First-principles data

ordered Ge0.25Si0.75O2 [C2/m], +1.5% biaxial strain in the (010) plane by DFT (PBE) => electron effective mass 0.41 m_e
ordered Hf0.25Ti0.25Zr0.5O2 [I-42m], +3% biaxial strain in the (100) plane, other dimensions held by DFT (PBEsol) => electron effective mass 2.77 m_e